TASK predicts that near-interface V_Ge in a SiO₂/Si₀.₇₅Ge₀.₂₅(110) stack (Si₀.₇₅Ge₀.₂₅ strained to the Si lattice) (Si₀.₇₅Ge₀.₂₅ side of interface 1, depth 2.8 Å, 4 Si first neighbours) (remark: one site in one model; shallow levels aren't counted; the defect moves or rebonds away from this site; includes a wider rearrangement of the stack; its rebonding leaves an atom further out short of a bond) has a lowest-energy charge state with the Fermi level at the Si₀.₇₅Ge₀.₂₅ valence band edge of 0.00 e and a stable charge q at the Si₀.₇₅Ge₀.₂₅ conduction-band edge Fermi level position of -3 e.